Computed values

compound & symmetry & case & method & remark & result \\
\hline
ordered GaAlTe₀.₅S₁.₅Se & P1 & - & HSE06 & - & unit-cell parameter a 6.680 angstrom; length of lattice vector b 6.715 angstrom; cell parameter along the c axis 6.874 angstrom; mass per unit volume 3.777 g/cm^3; average nearest-neighbor distance ⟨d_NN⟩ 2.297 angstrom \\
Zn2HgSeTe2 & Cm & - & HSE06 & - & mass per unit volume 6.379 g/cm^3; average nearest-neighbor distance ⟨d_NN⟩ 2.579 angstrom; unit-cell parameter a 14.38 angstrom; length of lattice vector b 4.330 angstrom; cell parameter along the c axis 6.138 angstrom; β angle of the conventional unit cell 115.0 degrees \\
HfIrCoAl & F-43m & - & r2SCAN & without LO-TO splitting & highest Γ-point phonon frequency 282 cm⁻¹ \\
Ba₃O₇Ti₂ & Fmm2 & 5 GPa & r2SCAN & - & lowest optical-branch frequency at the BZ center (negative for an imaginary mode) 76.72 cm⁻¹; average high-frequency dielectric constant 5.126; mean long-wavelength refractive index 2.264 \\